gas-phase reaction In(OMe) → In + OMe; r²SCAN-D4//PBE0-D3(BJ) (remark: not checked against measurements; spin-orbit coupling is treated only roughly); bond dissociation enthalpy (BDE) at 298 K: 318.1 kJ mol⁻¹
gas-phase reaction TiCpF3 → TiCpF2 + F; ωB97M(2)//PBE0-D3(BJ); bond dissociation enthalpy (BDE) at 298 K: 517.2 kJ mol⁻¹
gas-phase reaction W(tBu)Cl5 → WCl5 + tBu; PBE0-D3(BJ) (remark: spin-orbit coupling is treated only roughly); bond dissociation enthalpy (BDE) at 298 K: 47.4 kJ mol⁻¹; entropy of reaction, ΔS_rxn (T = 298 K, P = 1 bar): 209 J/(mol K)
gas-phase reaction AlHCl2 → AlCl2 + H; ωB97M(2)//PBE0-D3(BJ) (remark: not checked against measurements); bond dissociation enthalpy (BDE) at 298 K: 351.6 kJ mol⁻¹